We ran PET-MAD, on structures that it relaxed and DFT didn't on the (112) surface of LaOsIrP2 (lanthanum osmium iridium phosphide) (P4/nmm) (remark: on (112), nearest to Os) and found that its E_a(N2(g) dissociative adsorption, MLIP//MLIP) is 1.15 eV, its dissociation barrier of adsorbed N2 (MLIP, on MLIP-relaxed structures) is 1.80 eV, its N2 dissociation TS energy from a machine-learning potential on structures it optimized is 1.15 eV and its E_ads(dissociated N2, adjacent fragments, MLIP//MLIP) is 0.82 eV.
We ran PET-MAD, on structures that it relaxed and DFT didn't on the (110) surface of Mo2AlB2 (molybdenum aluminum boride) (P4/mbm) (remark: on the Mo side of (110), with the saddle 0.23 eV below the gas) and found that its E_a(N2(g) dissociative adsorption, MLIP//MLIP) is 0.00 eV.
When the (001) surface of Mo4TcP5 (molybdenum technetium phosphide) (Amm2) is calculated with PET-MAD (on structures that it relaxed, not DFT), the E_a(N2(g) dissociative adsorption, MLIP//MLIP) is 1.52 eV and the dissociation barrier of adsorbed N2 (MLIP, on MLIP-relaxed structures) is 2.37 eV.
We ran PET-MAD (on structures that it relaxed, not DFT) on the (10-11) surface of Zr2BeAs2 (zirconium beryllium arsenide) (P-6m2) and found that its E_a(N2(g) dissociative adsorption, MLIP//MLIP) is 0.00 eV and its dissociation barrier of adsorbed N2 (MLIP, on MLIP-relaxed structures) is 1.30 eV.
When the (110) surface of Hf-Os compound HfOs (Pm-3m) is calculated with PET-MAD, on structures that it relaxed and DFT didn't (remark: on (110), with the saddle 0.77 eV below the gas), the E_a(N2(g) dissociative adsorption, MLIP//MLIP) is 0.00 eV.
We ran PET-MAD (on structures that it relaxed, not DFT) on the (11-21) surface of YIr3B2 (yttrium iridium boride) (P6/mmm) and found that its E_a(N2(g) dissociative adsorption, MLIP//MLIP) is 0.26 eV.
When the (130) surface of Nb3GaN (niobium gallium nitride) (Cmcm) is calculated with PET-MAD (on structures that it relaxed, not DFT), the E_a(N2(g) dissociative adsorption, MLIP//MLIP) is 0.00 eV and the dissociation barrier of adsorbed N2 (MLIP, on MLIP-relaxed structures) is 0.97 eV.
When the (11-1) surface of Ta2TcRhAs2 (tantalum technetium rhodium arsenide) (P21/m) is calculated with PET-MAD, on structures that it relaxed and DFT didn't (remark: on (11−1), nearest to Ta), the E_a(N2(g) dissociative adsorption, MLIP//MLIP) is 0.60 eV, the dissociation barrier of adsorbed N2 (MLIP, on MLIP-relaxed structures) is 1.41 eV and the N2 dissociation TS energy from a machine-learning potential on structures it optimized is 0.60 eV.
When the (0001) surface of Li3Ca3Cu2P2 (lithium calcium copper phosphide) (R3m) is calculated with PET-MAD (on structures that it relaxed, not DFT), the E_a(N2(g) dissociative adsorption, MLIP//MLIP) is 1.17 eV and the dissociation barrier of adsorbed N2 (MLIP, on MLIP-relaxed structures) is 1.66 eV.
When the (11-21) surface of LaPdIn (P-62m) is calculated with PET-MAD, on structures that it relaxed and DFT didn't (remark: on the LaPd side of (11−21), nearest to Pd), the E_a(N2(g) dissociative adsorption, MLIP//MLIP) is 0.36 eV, the dissociation barrier of adsorbed N2 (MLIP, on MLIP-relaxed structures) is 0.91 eV, the N2 dissociation TS energy from a machine-learning potential on structures it optimized is 0.36 eV and the E_ads(dissociated N2, adjacent fragments, MLIP//MLIP) is -1.00 eV.
We ran PET-MAD, on structures that it relaxed and DFT didn't on the (11-21) surface of ZrTcP (zirconium technetium phosphide) (P-62m) (remark: on the ZrP side of (11−21), with the saddle 0.16 eV below the gas) and found that its E_a(N2(g) dissociative adsorption, MLIP//MLIP) is 0.00 eV.